Simulation summary

PBEsol on r²SCAN geometries run on Si2Zr (space group Cmcm, No. 63), Be dissolved, chemical potentials bounded by the elemental phases or spontaneous vacancy formation, competing compounds not considered (remark: the same calculation in r2SCAN missed its lab check) finished: Q (V_Si mechanism, equilibrium, Zr-rich, from the most stable site) = 1.56 eV, equilibrium activation energy for diffusion by the Si vacancy mechanism, relative to its most stable site (Si-rich limit) = 2.70 eV
DFT-r2SCAN run on SiTi (space group Pnma, No. 62), Sb dissolved, chemical potentials bounded by the elemental phases or spontaneous vacancy formation, competing compounds not considered (remark: this method missed its lab check) finished: Q (V_Si mechanism, equilibrium, Ti-rich, from the most stable site) = 4.06 eV, equilibrium activation energy for diffusion by the Si vacancy mechanism, relative to its most stable site (Si-rich limit) = 5.67 eV
PBEsol on r²SCAN geometries run on RhSi (space group Pnma, No. 62), La dissolved, chemical potentials bounded by the elemental phases or spontaneous vacancy formation, competing compounds not considered (remark: the same calculation in r2SCAN missed its lab check; may not be converged with the cell's size; this route is in doubt) finished: Q (V_Si mechanism, equilibrium, Rh-rich, from the most stable site) = 1.76 eV, equilibrium activation energy for diffusion by the Si vacancy mechanism, relative to its most stable site (Si-rich limit) = 4.98 eV
RPBE on r²SCAN geometries run on NbSi2 (space group P6_222, No. 180), Cd dissolved, chemical potentials bounded by the elemental phases or spontaneous vacancy formation, competing compounds not considered (remark: the same calculation in r2SCAN missed its lab check) finished: Q (V_Si mechanism, equilibrium, Nb-rich, from the most stable site) = 2.17 eV, equilibrium activation energy for diffusion by the Si vacancy mechanism, relative to its most stable site (Si-rich limit) = 2.96 eV